When a randomly substituted solid solution of (La0.875Gd0.125)2O3 (No. 206) is calculated with DFT-HSE06, the computed band gap is 4.85 eV.

We ran DFT-r2SCAN on rock-salt magnesium sulphide and found that its computed band gap is 3.46 eV.

When a randomly substituted solid solution of CuAl0.633Sc0.367O2 (No. 194) is calculated with DFT-HSE06, the computed band gap is 3.55 eV.

We ran r²SCAN+rVV10 on SrCaCuAl (No. 160) and found that its computed band gap is 0.00 eV.

We ran DFT-r2SCAN on La3V2N6 (No. 139) and found that its computed band gap is 0.00 eV.

When a random alloy of B0.933Pd0.067N (P63/mmc) is calculated with DFT-HSE06 (remark: The cell didn't keep the structure that is given, since its atoms moved up to 1.4 Å from their sites and it was strained by 8%, so its values are those of a distorted form), the computed band gap is 1.93 eV.

We ran DFT-HSE06 on a randomly substituted solid solution of ZnSeS (50.9% S) (No. 216) and found that its computed band gap is 2.81 eV.

When a randomly substituted solid solution of Zr0.938V0.062O2 (No. 14) is calculated with DFT-HSE06, the computed band gap is 3.14 eV.

When Hg2BeTe3 (Cmc21) is calculated with r²SCAN+rVV10, the computed band gap is 0.81 eV.

When BeZnSn2As4 (No. 82) is calculated with DFT-r2SCAN, the computed band gap is 0.80 eV.

We ran DFT-HSE06 on a random alloy of Mg0.938Ni0.062S (Fm-3m) and found that its computed band gap is 3.14 eV.

When a randomly substituted solid solution of Pt0.762Ti0.238Se2 (No. 164) is calculated with DFT-HSE06, the computed band gap is 0.70 eV.

We ran DFT-HSE06 on a randomly substituted solid solution of Ni0.75Mn0.25TiO3 (No. 148) and found that its computed band gap is 3.21 eV.

We ran DFT-HSE06 on a randomly substituted solid solution of B0.927Ga0.073As (No. 216) and found that its computed band gap is 1.75 eV.

We ran DFT-HSE06 on a random alloy of In0.492Al0.508P (F-43m) and found that its computed band gap is 2.30 eV.

When a randomly substituted solid solution of (Bi0.9445In0.0555)2Se3 (No. 166) is calculated with DFT-HSE06, the computed band gap is 0.94 eV.

When a random alloy of Cu2Zn0.5Mg0.5SiS4 (Pmn21) is calculated with DFT-HSE06, the computed band gap is 2.78 eV.

We ran DFT-HSE06 on a randomly substituted solid solution of Ge0.875Fe0.125Se2 (No. 122) and found that its computed band gap is 0.34 eV.

When NdRh2B2C (No. 139) is calculated with DFT-r2SCAN (remark: 4f levels left out), the computed band gap is 0.00 eV.

When a random alloy of YTi0.875V0.125O3 (Pnma) is calculated with DFT-HSE06, the computed band gap is 1.41 eV.

When a randomly substituted solid solution of (Ga0.9585Rh0.0415)2Se3 (No. 9) is calculated with DFT-HSE06, the computed band gap is 0.90 eV.

When a randomly substituted solid solution of TeS (25.3% S) (No. 152) is calculated with DFT-HSE06, the computed band gap is 0.66 eV.

We ran DFT-r2SCAN on Sr3Ga2P4 (No. 15) and found that its computed band gap is 1.43 eV.

We ran DFT-HSE06 on a randomly substituted solid solution of Ge0.973C0.027 (No. 227) and found that its computed band gap is 0.59 eV.

When a randomly substituted solid solution of LaV0.875Y0.125O3 (No. 14) is calculated with DFT-HSE06, the computed band gap is 2.42 eV.

When a randomly substituted solid solution of ZnCdTe (37.5% Zn) (No. 186) is calculated with DFT-HSE06, the computed band gap is 1.81 eV.

We ran DFT-HSE06 on a randomly substituted solid solution of Mo0.359W0.641S2 (No. 160) and found that its computed band gap is 1.53 eV.

We ran DFT-HSE06 on a randomly substituted solid solution of (Ta0.375V0.625)2O5 (No. 15) and found that its computed band gap is 3.07 eV.

When a randomly substituted solid solution of Cu1.083Ag1.917AsS4 (No. 31) is calculated with DFT-HSE06, the computed band gap is 1.22 eV.

We ran r²SCAN+rVV10 on CaMn8S16 (P-3m1) and found that its computed band gap is 0.00 eV.

We ran r²SCAN+rVV10 on CuTe (copper(II) telluride) (No. 129) and found that its computed band gap is 0.00 eV.

We ran DFT-HSE06 on a random alloy of Mg0.375Zn0.625SiP2 (I-42d) and found that its computed band gap is 2.01 eV.